Simulation summary

ωB97M-V//ωB97X-D3(BJ) gives the gas-phase dissociative ionization e⁻ + MeN=CH2 → CH2NCH2 + H⁺ + 2 e⁻ (parent molecule: N-methylmethanimine) a thermochemical threshold E_th(0 K) of 17.17 eV. HSE06 (relaxed in HSE06) + transition-state theory with r2SCAN prefactors predicts that missing oxygen atom in amorphous Ga-Zn oxide with an Ga-to-Zn atomic ratio of 1:5 (independent structural model 7 with 150 atoms) (remark: a learned potential made the glass; not checked against measurements; corrected for the glass's own relaxation) has a log10 D (cm²/s) at 100 °C, E_F at the CBM, with trapping in charge state 0 of -21.2, a log10 D (cm²/s) at 200 °C, E_F at the CBM, with trapping in charge state 0 of -17.1, a log10 D (cm²/s) at 300 °C, E_F at the CBM, with trapping in charge state 0 of -14.4 and a log10 D (cm²/s) at 400 °C, E_F at the CBM, with trapping in charge state 0 of -12.5. HSE06 predicts that a F dopant on an O site neighboring a vacant O site (FO–VO) in rutile SnO2 (global-minimum configuration found for each charge state) (remark: the pair may not be bound; not checked against measurements) has an E_f(strained) − E_f(unstrained) for q = +3 at E_F = E_VBM, hydrostatic ΔV/V_0 = -1.5% of 42 meV, an E_f(strained) − E_f(unstrained) for q = +3 at E_F = E_VBM, hydrostatic ΔV/V_0 = +1.5% of -60 meV, a change in defect formation energy at -2% biaxial strain in the (001) plane for charge state +3, with the Fermi level at the VBM of -118 meV, a change in defect formation energy at +2% biaxial strain in the (001) plane for charge state +3, with the Fermi level at the VBM of -36 meV, an E_form(ε = -1%) − E_form(ε = 0), uniaxial σ ∥ [100], q = +3, E_F = E_V, lowest-energy orientation of -16 meV and an E_form(ε = +1%) − E_form(ε = 0), uniaxial σ ∥ [100], q = +3, E_F = E_V, lowest-energy orientation of -7 meV. r2SCAN+rVV10 gives Ba-substituted polar orthorhombic ZrO2 with Ba on 3.12% of cation sites and 1.56% of the O sites vacant to compensate it ((111)-oriented film at +1% biaxial strain, single Zr31BaO63 special quasirandom structure) (remark: not checked against measurements) a lattice parameter a of 5.315 Å, a lattice constant b of 5.083 Å and a c of 5.124 Å. ωB97X-D3(BJ) gives gaseous GeH(GeH3)⁺ (doublet, cation of: (germyl)hydridogermanium) a ZPVE of 0.800 eV, a lowest harmonic wavenumber ν̃_min of 94 cm-1 and a highest harmonic frequency ω_max of 2279 cm-1. rev-vdW-DF2 gives CN(ads) on O-precovered Ru(0001) with an O areal density of 9.8 × 10^14 cm⁻² (A = 1.02 nm²) a shortest adsorbate-to-substrate C–Ru bond distance of 1.98 Å, a shortest adsorbate-to-substrate N–Ru bond distance of 2.43 Å and an intra-adsorbate C–N bond length of 1.22 Å. r2SCAN+rVV10//rev-vdW-DF2 predicts that splitting of chemisorbed SiBr2Cl into adsorbed SiBrCl and a bromine adatom on Si-terminated Mo3Si(110) (remark: not checked against measurements) has an energy change of the surface reaction, each species adsorbed on its own of 0.00 eV. PBE0-D3(BJ) gives gaseous Mo(cod)(CO)4 (cod: 1,5-cyclooctadiene) a shortest center-to-ligand Mo-C distance of 1.975 Å, a d_max(Mo-C), center to ligand of 2.438 Å, an intrinsic atomic orbital charge on the central Mo of 0.34 e and a q_Bader(Mo), central atom of 1.27 e.